First-principles data

gaseous IrCp(C2Me2)(CO) (name: (2-butyne)(carbonyl)(cyclopentadienyl)iridium) was studied in ωB97M-V//ωB97X-D3(BJ), where its carbon 2p content of the orbital containing the added electron in the rearranged negative ion equals 52 %, its iridium 5d content of the orbital containing the added electron in the rearranged negative ion equals 43 % and its root-mean-square (RMS) radius of the attached electron's orbital in the structurally rearranged anion equals 2.2 Å.

A C atom (in C5H13AlO; bonded to H, O and 2 C) of reacted AlMe2(OiPr) (inserted into a surface Si-O bond) on dehydrated a-SiO2 (strained, exposed Si sites, 1.4 free OH nm⁻²) (adsorbed at an areal density of 0.69/nm²) was studied in r2SCAN ΔSCF on r2SCAN+rVV10 geometries (remark: not checked against measurements; one small patch, and a learned potential made the glass; the surface is metastable, as it has a lower form; other products may be lower), where its shift in carbon 1s binding energy from that of carbon bonded to H, O and 2 C in an isolated AlMe2(OiPr) molecule equals 1.32 eV, its initial-state part of the C 1s shift (relative to C bonded to H, O and 2 C in gaseous AlMe2(OiPr)) equals 2.02 eV and its final-state (screening) part of the C 1s shift (relative to C bonded to H, O and 2 C in gaseous AlMe2(OiPr)) equals -0.70 eV.

the gas-phase reaction SeH(SiH3) → SeH + SiH3 was studied in ωB97M-V//PBE0-D3(BJ), where its bond dissociation enthalpy (BDE) at 298 K equals 316.2 kJ/mol, its Gibbs free energy change of the reaction at 298 K and 1 bar equals 276 kJ/mol, its Gibbs free energy change of the reaction at 500 K and 1 bar equals 248 kJ/mol and its Gibbs free energy change of the reaction at 700 K and 1 bar equals 221 kJ/mol.

the gas-phase reaction Al(CH3CH(CH3)O)I2 → AlI2 + CH3CH(CH3)O was studied in a collision-limit estimate on r2SCAN-D4//PBE0-D3(BJ) with Lindemann falloff (remark: not checked against measurements), where its log10 of an upper bound on the rate constant in s⁻¹ at 300 °C, in 100 Pa of N2 equals -19.9.

Within rev-vdW-DF2, CHNH2(ads) on Pt(111) (remark: this method missed its lab check) is found to have a formation energy taking CH4(g), NH3(g) and H2(g) as reference states of 0.48 eV.

The reaction WOCl4 → WOCl* + Cl* + Cl* + Cl* (in which further bonds part too) on bare W(110) (1.13 nm² cell) was studied in optB88-vdW//r2SCAN+rVV10 (remark: not checked against measurements; other bonds change too), where its E(adsorbed products) − E(separated reactants), with the surface annealed equals -6.51 eV.

Within DFT-r2SCAN, an O atom (bonded to 1 In, 1 Ga and 2 Zn; 3.03 Å from the defect) at an O vacancy holding one H (charge -1; as H on metal; the missing O was bonded to 2 In and 2 Ga; nearest metals Ga at 2.1 Å, In at 2.4 Å, Ga at 2.4 Å, In at 2.8 Å and In at 3.2 Å) in amorphous InGaZnO4 (cooled at 270 K/ps) (remark: not checked against measurements; a learned potential made the glass; it may ionize in a larger cell; metals trap two of the electrons, and in HSE06 such forms are almost never as stable as charge +1; includes a lasting rearrangement of the glass; without the cell's charged background, about 0.2 eV higher per unit of positive charge; with the core hole its sign may differ) is found to have an initial-state O 1s core-level binding energy shift relative to the O average in the defect-free film of -0.41 eV and a ΔEB(O 1s, initial state) with respect to the same site in the defect-free cell of -0.35 eV.

Pb(Al) in sapphire (Al2O3) was studied in r2SCAN with HSE06 band edges (remark: such peaks were too low in GaN; this method missed its lab check on levels), where its PL peak position for radiative hole capture by the 0 charge state equals 2.86 eV.

AsH3 on unpassivated, bare Co(0001) (adsorbed as the whole molecule, 1.19 per square nanometre) was studied in RPBE (remark: the same calculation in r2SCAN+rVV10 missed its lab check; at best metastable, as a reacted form is lower in r2SCAN+rVV10), where its adsorption energy E_ads (negative = exothermic) equals -0.43 eV.

P impurity at the bcc-Mo Σ13(431)[-111] STGB (Mo-site substitution, d = 2.3 Å from the GB plane, GB area per solute 1.01 nm²) was studied in DFT-r2SCAN (remark: this method missed its lab check), where its E_seg relative to a substitutional site in bulk Mo (negative if bound) equals -0.73 eV.

Within ωB97X-D3(BJ), gaseous Mg(OH)⁺ (singlet, cation of: hydroxomagnesium) is found to have a r(Mg-O) of 1.700 Å.

Within r2SCAN-D4//ωB97X-D3(BJ), the gas-phase dissociative electron attachment e⁻ + InH2(NMe3) → InH(NMe3)⁻ (as loosely held pieces) + H (remark: not checked against measurements) is found to have a 0 K thermochemical threshold energy of 1.74 eV.

Within HSE06-D3(BJ)//r2SCAN+rVV10, the reaction CH3* + H* → CH4(g) (recombinative desorption) at two bonded surface atoms (Ga-CH3 and As-H) on otherwise clean GaAs(110) surface (surface supercell of 1.35 nm²) (remark: r2SCAN+rVV10 missed its lab check on barriers; a higher saddle may lie on the way) is found to have an activation energy Ea of 1.62 eV and an activation energy of the reverse reaction starting from the adsorbed products of 1.93 eV.

SiH3N(CH3)2 on Si-terminated h-MoSi2(10-11) was studied in rev-vdW-DF2, where its zero-point energy change on adsorption (ΔZPE) equals 0.05 eV, its Bader net charge Q_ads equals 0.02 e, its ΔWF on adsorption, 1.07 nm² per adsorbate equals -1.12 eV and its largest harmonic frequency of the adsorbed species equals 3020 cm⁻¹.

Within harmonic transition-state theory on optB88-vdW//rev-vdW-DF2, the dissociation step MoO(HCl)(NH)(ad) → MoO(NH)(ad) + HCl(ad) on β-Mo2N(001) with mixed Mo/N termination (remark: the same calculation in rev-vdW-DF2 missed its lab check on barriers; the barrier may be far too high, as the path may not begin at the reactant's lowest pose; only an estimate, as no saddle converged) is found to have a log10 of the forward rate coefficient in s⁻¹ at 200 °C of 2.7, a log10 of the forward rate coefficient in s⁻¹ at 300 °C of 4.4, a log10 of the forward rate coefficient in s⁻¹ at 400 °C of 5.6 and a log10 of the site-normalized backward rate constant in s⁻¹ at unit coverages, 300 °C of 3.0.

Within transition-state theory on rev-vdW-DF2//r2SCAN+rVV10, MoF6 adsorbed on a full inhibitor layer of bis(dimethylamino)dimethylsilane (bound by SiMe2(NMe2)2 → SiC4H12N* + C2H6N*; 1.1 per nm²), less one molecule per cell, on bare TiN(100) (1.78 nm² cell) (remark: not checked against measurements; with estimated vibrations) is found to have a kB T² d ln k_des/dT for molecular desorption at 400 °C of 4.43 eV, a 250 °C rate constant for desorption as the intact molecule, as log10(k/s⁻¹) of -24.9, a 400 °C rate constant for desorption as the intact molecule, as log10(k/s⁻¹) of -15.4 and a 550 °C rate constant for desorption as the intact molecule, as log10(k/s⁻¹) of -9.4.

the gas-phase dissociative ionization e⁻ + Ta(NtBu)(NEtMe)3 → Ta(NtBu)(NEtMe)2 + NEtMe⁺ (rearranged) + 2 e⁻ was studied in B2GP-PLYP-D3(BJ)//ωB97X-D3(BJ) (remark: not checked against measurements), where its 0 K thermochemical threshold energy equals 9.32 eV.

the reaction [WO(O2)(OH)2(H2O)2] + H2O2 ⇌ [WO(O2)2(H2O)2] + 2 H2O in aqueous solution (ligand, in any protonation state: peroxide) was studied in ωB97M-V/SMD//B3LYP-D4 with 12 explicit outer waters plus a DLPNO-CCSD(T) correction found without them (remark: not checked against measurements, and ωB97M-V/SMD's mean absolute error on binding constants is 1.8 log units), where its log K at 25 °C equals 5.3.

MoO2Cl2 adsorbed on bare cubic TaN(100), distorted (supercell area of 1.54 nm²) was studied in r2SCAN+rVV10 (remark: the ideal slab's distortion is peculiar to this cell), where its d(O_ads–Ta_surf), shortest equals 1.90 Å, its d(Mo_ads–N_surf), shortest equals 2.14 Å, its d(Cl_ads–Ta_surf), shortest equals 2.51 Å, its max. Δd/d0 of the molecule's Mo-O bonds on adsorption equals 16 % and its Bader net charge of the adsorbate equals -1.95 e.

a shorted capacitor of wurtzite Al0.75Y0.25N (0001) between Si-ended CoSi2(111) electrodes (8 cation planes thick, ordered alloy with zigzag chains of the rarer cation, fluorite-type CoSi2 strained to fit the film, abrupt single-domain model, planes counted from the interface that the polarization points away from) was studied in r2SCAN+rVV10 (remark: not checked against measurements; an electrode reconstructed), where its out-of-plane polar offset Δz(cation–anion) at cation plane 7 equals 0.59 Å and its out-of-plane polar offset Δz(cation–anion) at cation plane 8 equals 0.63 Å.

Within LAK on r2SCAN geometries, an O atom (bonded to 2 Ga and 2 Zn; 2.82 Å from the defect) at an O vacancy holding one H (charge +1; as H on metal; the missing O was bonded to 1 In and 2 Ga; nearest metals In at 1.9 Å, Ga at 2.4 Å, Ga at 2.7 Å, Zn at 3.2 Å and Zn at 3.3 Å) in amorphous In-Ga-Zn oxide (In:Ga:Zn = 2:1:1) (remark: such values missed their lab check; a learned potential made the glass; the sign means little, as η is near 1) is found to have a nuclear quadrupole coupling constant C_Q of ¹⁷O of -2.96 MHz.

Within B2GP-PLYP-D3(BJ)//ωB97X-D3(BJ), the gas-phase ion-pair formation e⁻ + Nb(NMe2)2 → Nb(NMe2)⁺ + NMe2⁻ + e⁻ (remark: not checked against measurements) is found to have a 0 K thermochemical threshold energy of 9.18 eV.

Within DFT-HSE06, Sn(Al) in rhombohedral AlLaO3 (each chemical potential set to the energy per atom of the pure element) (remark: not checked against measurements) is found to have a defect formation energy at mid-gap of 5.00 eV, a stable charge state q at midgap EF of 1 e and a formation energy (charge +1, Fermi level at VBM) of 2.29 eV.

Within DFT-r2SCAN, Mn_Au at the ISF on the (111) plane in Au in Fm-3m is found to have a net atomic charge of Mn from Bader analysis, site nearest the fault plane of 1.11 e, a shortest interatomic distance from Mn at the site adjacent to the fault plane (closest site) of 2.881 Å, a Bader charge of Mn far from the fault of 1.11 e, a distance between Mn and its closest neighboring atom, far from the fault of 2.882 Å and a relaxation volume at a bulk-like site far from the fault plane of -1.8 Å³.